Zr$_3$Sc$_3$Ru$_2$Pt$_4$ [I4/mmm, #139]
functional: MACE-MPA-0 (machine-learned potential)
lowest zone-centre optic mode frequency (negative when imaginary): 34.51 cm-1

Nb3V2Cr [Cmmm], +1.2% biaxial strain in the (001) plane
functional: r2SCAN
lowest zone-centre optic mode frequency (negative when imaginary): 116.3 cm-1

palmierite-type strontium orthovanadate, (10$\bar{1}$0) plane strained biaxially by +3%, remaining dimensions unchanged
functional: r2SCAN
lowest zone-centre optic mode frequency (negative when imaginary): -79.61 cm-1
mean high-frequency relative permittivity: 3.481
direction-averaged n(0): 1.866

ordered Ti$_{2.5}$Hf$_{0.5}$Sb [P$\bar{4}$m2, #115]
functional: PET-OMat-S (machine-learned potential)
lowest zone-centre optic mode frequency (negative when imaginary): 84.22 cm-1

InCu$_2$Sn$_4$ [R$\bar{3}$m, #166], (11$\bar{2}$0) plane strained biaxially by +2%, remaining dimensions unchanged
functional: r2SCAN
lowest zone-centre optic mode frequency (negative when imaginary): 48.05 cm-1

TaPt$_2$SSe$_5$ [P3m1, #156], +0.8% (0001) biaxial strain
functional: rVV10
lowest zone-centre optic mode frequency (negative when imaginary): 21.48 cm-1

MgScAuCu [F$\bar{4}$3m, #216]
functional: HSE06
lowest zone-centre optic mode frequency (negative when imaginary): 76.83 cm-1

Al$_5$C$_3$N [P6$_3$mc, #186], -1% (0001) biaxial strain
functional: r2SCAN
lowest zone-centre optic mode frequency (negative when imaginary): 84.34 cm-1
mean high-frequency relative permittivity: 6.423
direction-averaged n(0): 2.534